First-principles data

## Zn₄RhTi₅ in P4/mmm
r²SCAN results
Drude plasma energy ħΩ_p: 2.50 eV
RMS Fermi velocity: 2.63 ×10⁵ m/s
figure of merit ρ_0λ: 22.1 ×10⁻¹⁶ Ω m²
minimum plasma energy ħω_p: 1.40 eV
Drude plasma energy (maximum over directions): 2.89 eV
ρλ product along the best axis: 17.0 ×10⁻¹⁶ Ω m²

## P4N3Cl11 in R3
r2SCAN + spin-orbit coupling results
r2SCAN-calculated gap including spin-orbit effects: 3.39 eV

## SrHAt in P4/nmm
r2SCAN+rVV10 results
Sr–H nearest-neighbor distance: 2.51 angstrom
Sr–At nearest-neighbor distance: 3.48 angstrom

## CaO₂Cl₂ in C2/m
HSE06 results
magnitude of the largest O magnetic moment within atomic spheres: 0.56 μB

## YC₂O₆ in I4̄2d
r²SCAN results
resistivity–mean free path product along the worst axis: 144 ×10⁻¹⁶ Ω m²
spin polarization of the current: -100 %

## Cs3ZnBr5 in I4/mcm
r2SCAN+rVV10 results
energy above the hull (EAH): 0.0 meV atom⁻¹
cohesive energy E_c: 3.04 eV/atom
density ρ: 4.23 g/cm3

## Hg3O2Cl2 in P21/c
r²SCAN results
Hg 5d electron count per atom (filled states): 9.9
centre of gravity of the occupied Hg 5d states with respect to the top of the valence band: -5.16 eV
O 2p electron count per atom (filled states): 5.1
centre of gravity of the occupied O 2p states with respect to the top of the valence band: -2.75 eV
Cl 3p electron count per atom (filled states): 5.7
centre of gravity of the occupied Cl 3p states with respect to the top of the valence band: -1.90 eV

## AuGeSb2 in I-42d
r2SCAN+rVV10 results
absorptive part of the interband relative permittivity at 0.5 eV: 31
absorptive part of the interband relative permittivity at 0.75 eV: 11
absorptive part of the interband relative permittivity at 1 eV: 16
absorptive part of the interband relative permittivity at 1.25 eV: 17
absorptive part of the interband relative permittivity at 1.5 eV: 19
absorptive part of the interband relative permittivity at 2 eV: 12

## CaGe2NbO7 in C2
r²SCAN results
Ge 4s electron count per atom (filled states): 0.5
centre of gravity of the occupied Ge 4s states with respect to the top of the valence band: -10.42 eV
Ge 4p electron count per atom (filled states): 1.0
centre of gravity of the occupied Ge 4p states with respect to the top of the valence band: -7.36 eV
Nb 4d electron count per atom (filled states): 2.8
centre of gravity of the occupied Nb 4d states with respect to the top of the valence band: -5.07 eV

## Ta2NiRh in P4mm
r²SCAN results
bare intraband plasma frequency ħω_p: 3.87 eV
minimum Drude plasma frequency over polarization directions: 2.87 eV
lowest bulk plasmon energy: 16.24 eV
α_s (opaque sample): 41 %
VLT (10 nm film): 18 %
bandwidth of hyperbolic dispersion: 0.00 eV

## Pt₅Rh₂Fe in Fmmm
r²SCAN results
stiffness matrix element C44: 116 GPa
stiffness matrix element C55: 57.0 GPa
stiffness matrix element C66: 124 GPa

## HgCeRbSe₃ in Cmcm
r2SCAN+rVV10 results
centre of gravity of the occupied Hg 5d states with respect to the top of the valence band: -7.81 eV
Se 4p electron count per atom (filled states): 4.8
centre of gravity of the occupied Se 4p states with respect to the top of the valence band: -2.72 eV